compound	case	method	remark	segregation energy from its most stable site in bulk Ir (negative if bound) (most stable site) [eV]
Mo in fcc Ir (at the Σ3 (111)[1-10] coherent twin STGB)	1.3 solute atoms per nm²	DFT-PBEsol	the same calculation in r2SCAN missed its lab check	-0.08